Calculations on Al4Te4BrClI2 (P1) with rVV10 yield an incompressibility of 14 GPa. With MACE-MPA-0 (machine-learned potential), we obtain for tetragonal intermetallic V2MoRh (P4/mmm, tetragonal) an incompressibility of 224 GPa.